Computed values

Compound; Space group; Case; Functional; Remark; Lowest q = 0 optical phonon frequency ν_opt (minus sign if imaginary) [cm-1]
orthorhombic GaIn3N3Sb; #38; -; DFT-HSE06; -; 59.75
tetragonal Fe2La3N6; #139; -; PET-OMat-S (machine-learned potential); -; 82.20
trigonal CrNaTe2; #164; -; DFT-PBEsol; -; 109.3
C28H18N2O2; P21/c; at 3 GPa; rVV10; -; 20.06
rhombohedral NiRuNbSi3; #160; -; PET-OMat-S (machine-learned potential); -; 101.7
tetragonal Al4Ga3CuCa2; #115; -; DFT-PBEsol; -; 37.12
orthorhombic Al3Fe2Mn; #65; -; PET-OMat-S (machine-learned potential); -; -61.54
hexagonal cesium bifluoride (CsHF2); #194; -; Hartree-Fock; -; -111.7
orthorhombic HgPbSeTe; #25; -; DFT-PBEsol; -; 11.40
tetragonal NiAg; #123; -; EAM (force field); -; 148.1
orthorhombic InSn3O; #63; -; MACE-MPA-0 (machine-learned potential); -; -198.1
tetragonal AgLaC; #129; -; MACE-MPA-0 (machine-learned potential); -; -126.2
rhombohedral Sb2S2Se; #166; -; rev-vdW-DF2; -; 56.33
orthorhombic InHg2CsTe4; #23; -; DFT-PBEsol; -; 15.41
monoclinic ordered W0.25Mo0.75; #10; -; EAM (force field); -; 144.5
UWN4; P4/mmm; +1% biaxial strain in the (001) plane; DFT-r2SCAN; -; -471.3
tetragonal ZnSc2GdN; #123; -; MACE-MPA-0 (machine-learned potential); -; 89.20
monoclinic ordered Hf0.5Ti0.5VN; #6; -; SevenNet-l3i5 (machine-learned potential); doubtful: it relaxed to a cell whose proportions differ from the given one's by over 8%; 82.33
orthorhombic carbon dioxide (CO2); #60; at a pressure of 2 GPa; SevenNet-0+D3(BJ) (machine-learned potential); -; -58.19
tetragonal AlNi2NaSe4; #121; -; DFT-PBEsol; -; 62.81
VSnS4; I-4; -; PET-OMat-S (machine-learned potential); -; 62.52
FePd6Ir; P4/mmm; -; MACE-MPA-0 (machine-learned potential); -; 99.22
plutonium triiodide (PuI3); -; sheet; DFT-PBEsol; -; 35.91
tetragonal HgZrMg; #129; -; DFT-PBEsol; -; 43.48
NpRu2Ge2; I4/mmm; -; SevenNet-l3i5 (machine-learned potential); -; -53.21
ScCuO3; Pbcm; -; MACE-MPA-0 (machine-learned potential); -; -140.5
orthorhombic Ir2Pd3RuSi3; #38; -; PET-OMat-S (machine-learned potential); -; 57.80
monoclinic Ag4Pt7; #12; -; SevenNet-l3i5 (machine-learned potential); -; 47.01
tetragonal ZnNi2Mo; #123; -; PET-OMat-S (machine-learned potential); -; 138.7
rhombohedral Ti5C4O; #166; -; MACE-MPA-0 (machine-learned potential); -; 119.0
trigonal AlWV; #156; -; MACE-MPA-0 (machine-learned potential); -; 164.8
tetragonal TiLa4TeSe2; #139; -; SevenNet-0 (machine-learned potential); -; -27.43